Relaxed structures from a DFT study of these cases:
- TiBr4 adsorbed on a full inhibitor layer of butanethiol (bound by BuSH → C4H9S* + ½ H2; 5.7 per nm²) on bare Ru(0001)
- the reaction [C4H9S]* + TiBr4 → Br* + [C4H9S]TiBr3 at a full inhibitor layer of butanethiol (bound by BuSH → C4H9S* + ½ H2; 5.7 per nm²) on bare Ru(0001)
- TiBr4 adsorbed on a full inhibitor layer of butanethiol (bound by BuSH → C4H9S* + ½ H2; 5.7 per nm²), less one molecule per cell, on bare Ru(0001)
- the reaction [C4H9S]* + TiBr4 → Br* + [C4H9S]TiBr3 at a full inhibitor layer of butanethiol (bound by BuSH → C4H9S* + ½ H2; 5.7 per nm²), less one molecule per cell, on bare Ru(0001)
- the reaction TiBr4 → TiBr4* (between the inhibitors) at a full inhibitor layer of butanethiol (bound by BuSH → C4H9S* + ½ H2; 5.7 per nm²), less one molecule per cell, on bare Ru(0001)

They can include metastable forms and reference structures, such as a clean host or a free molecule. Learned potentials proposed many of the starting structures, and made any amorphous part.

A slab (BrC28H63Ru100S7), relaxed in r2SCAN+rVV10 with the first 50 atoms held:
199
Lattice="13.485 0 0 -6.7425 11.6784 0 0 0 30" pbc="T T F"
Ru 0 1.557 6
Ru 2.697 1.557 6
Ru 5.394 1.557 6
Ru 8.091 1.557 6
Ru 10.788 1.557 6
Ru -1.349 3.893 6
Ru 1.348 3.893 6
Ru 4.045 3.893 6
Ru 6.742 3.893 6
Ru 9.439 3.893 6
Ru -2.697 6.229 6
Ru 0 6.229 6
Ru 2.697 6.229 6
Ru 5.394 6.229 6
Ru 8.091 6.229 6
Ru -4.046 8.564 6
Ru -1.349 8.564 6
Ru 1.348 8.564 6
Ru 4.045 8.564 6
Ru 6.742 8.564 6
Ru -5.394 10.9 6
Ru -2.697 10.9 6
Ru 0 10.9 6
Ru 2.697 10.9 6
Ru 5.394 10.9 6
Ru 1.348 0.779 8.126
Ru 4.045 0.779 8.126
Ru 6.742 0.779 8.126
Ru 9.439 0.779 8.126
Ru 12.136 0.779 8.126
Ru 0 3.114 8.126
Ru 2.697 3.114 8.126
Ru 5.394 3.114 8.126
Ru 8.091 3.114 8.126
Ru 10.788 3.114 8.126
Ru -1.349 5.45 8.126
Ru 1.348 5.45 8.126
Ru 4.045 5.45 8.126
Ru 6.742 5.45 8.126
Ru 9.439 5.45 8.126
Ru -2.697 7.786 8.126
Ru 0 7.786 8.126
Ru 2.697 7.786 8.126
Ru 5.394 7.786 8.126
Ru 8.091 7.786 8.126
Ru -4.046 10.121 8.126
Ru -1.349 10.121 8.126
Ru 1.348 10.121 8.126
Ru 4.045 10.121 8.126
Ru 6.742 10.121 8.126
Ru 5.39 1.565 10.231
Ru 8.104 1.554 10.231
Ru -1.356 3.885 10.23
Ru 4.041 3.891 10.25
Ru 9.438 3.896 10.25
Ru -2.699 6.237 10.234
Ru -0.001 6.232 10.219
Ru 5.4 6.233 10.236
Ru 8.092 6.233 10.245
Ru -4.052 8.572 10.229
Ru 4.047 8.568 10.232
Ru 0.005 10.905 10.24
Ru 2.706 10.914 10.229
Ru 0.01 1.553 10.257
Ru 2.683 1.562 10.261
Ru 10.78 1.558 10.252
Ru 1.353 3.896 10.27
Ru 6.738 3.891 10.252
Ru 2.689 6.24 10.274
Ru -1.337 8.554 10.287
Ru 1.342 8.558 10.269
Ru 6.74 8.563 10.261
Ru -5.398 10.913 10.25
Ru -2.703 10.907 10.259
Ru 5.39 10.894 10.26
Ru 1.362 0.761 12.301
Ru 4.008 0.765 12.326
Ru 6.792 0.796 12.293
Ru 9.433 0.756 12.284
Ru 12.145 0.772 12.309
Ru 0 3.08 12.293
Ru 5.414 3.107 12.32
Ru 8.124 3.141 12.33
Ru 10.812 3.099 12.293
Ru -1.363 5.443 12.255
Ru 4.048 5.421 12.318
Ru 9.422 5.423 12.315
Ru 1.349 5.454 12.313
Ru 6.733 5.48 12.275
Ru -2.731 7.773 12.317
Ru 2.719 7.78 12.336
Ru 5.419 7.765 12.333
Ru 8.061 7.777 12.332
Ru -4.069 10.146 12.327
Ru -1.359 10.143 12.309
Ru 1.338 10.151 12.309
Ru 4.036 10.169 12.335
Ru 6.748 10.157 12.283
Ru 2.667 3.149 12.364
Ru -0.024 7.808 12.55
S 5.454 1.491 13.996
S -4.083 8.602 14.035
S 4.118 8.611 14.014
S -0.261 6.096 14.102
S 0.102 9.516 14.114
S 3.579 4.28 14.292
S 8.802 4.304 14.284
Br 12.15 2.268 14.442
H 6.996 5.915 14.733
H 6.607 4.273 15.279
C 7.396 5.03 15.251
H -2.312 5.957 15.31
H -3.339 11.046 15.339
H 7.832 2.172 15.417
H 1.797 5.574 15.362
H 5.05 10.907 15.396
H -5.076 11.012 15.417
C 2.832 5.341 15.613
C -1.312 6.252 15.637
H 3.409 6.268 15.557
H 6.413 9.822 15.57
H 7.678 0.459 15.662
C 5.824 1.525 15.801
H 0.935 8.048 15.834
C 4.509 8.877 15.8
C -4.156 9.126 15.818
C 0.732 9.123 15.819
H -1.322 7.308 15.909
H 1.678 9.661 15.877
C -4.176 10.638 15.92
C 7.318 1.427 16.032
C 5.429 10.067 15.989
H 4.947 7.939 16.146
H 5.271 0.691 16.24
H 5.398 2.463 16.173
H 8.427 8.665 16.227
H -3.286 8.677 16.306
H 3.551 9.021 16.307
H -0.602 4.359 16.352
C 7.877 5.385 16.646
H 8.599 6.21 16.589
H -1.256 9.275 16.621
H 3.11 1.509 16.738
C -0.792 5.363 16.747
C -0.238 9.56 16.903
H 1.399 1.246 17.012
H 3.905 4.12 17.023
C 2.968 4.689 16.979
H -0.236 10.652 16.964
H 9.722 2.315 17.053
H 2.163 3.96 17.126
H 8.426 4.53 17.061
H 0.171 5.74 17.109
H 6.192 6.61 17.178
H 9.605 0.58 17.296
C 2.396 0.994 17.384
C -4.126 11.163 17.351
C 7.717 1.619 17.491
H -2.723 4.86 17.528
C 5.553 10.486 17.455
H 6.241 11.336 17.509
H 6.01 4.922 17.599
C 6.732 5.748 17.583
C 9.23 1.544 17.652
H 7.348 2.59 17.843
H -3.157 10.912 17.801
H 4.583 10.859 17.801
C -1.778 5.263 17.906
H 3.783 6.429 17.935
H 6.949 8.922 18.028
H -4.885 10.664 17.964
H 7.228 0.865 18.122
C 2.97 5.713 18.111
H 2.042 6.297 18.088
H 0.004 7.878 18.228
H 2.272 8.903 18.155
H -2.002 6.267 18.289
C 0.098 8.97 18.273
H 2.496 1.4 18.393
C 6.021 9.375 18.386
H 5.28 8.575 18.464
H 9.541 1.664 18.692
H -1.038 3.373 18.663
C 1.488 9.345 18.775
H 1.63 10.429 18.766
C -1.247 4.382 19.029
C 7.207 6.048 18.997
H 7.936 6.862 19.002
H -0.655 9.313 18.989
H -0.315 4.786 19.434
H 7.691 5.171 19.437
H 6.204 9.752 19.394
H 4.079 4.502 19.523
C 3.144 5.068 19.479
H 6.38 6.337 19.649
H 2.329 4.371 19.691
H 1.648 8.994 19.796
H -1.96 4.299 19.852
H 3.167 5.812 20.277
